Calculated properties

At the r²SCAN+rVV10 level, a zero-bias (short-circuit) capacitor with W(110) contacts on both sides of a P21/c Hf₀.₅Zr₀.₅O₂(001) layer (8 cation planes thick, ordered alloy, clamped to the polar phase's lattice, twofold axis a along the polar phase's long axis, bcc W strained to fit the film, abrupt single-domain model, at the narrower of its two interfaces) (remark: not checked against measurements; the film reconstructed here) shows an areal density of contacts between oxygen in the film and tungsten in the electrode of 12.6 per nm², a minimum distance between O in the film and W in the electrode of 2.03 Å, an interatomic distance averaged over O(film)···W(electrode) contacts of 2.20 Å, an areal density of contacts between hafnium in the film and tungsten in the electrode of 13.9 per nm², a minimum distance between Hf in the film and W in the electrode of 2.81 Å and an interatomic distance averaged over Hf(film)···W(electrode) contacts of 3.34 Å.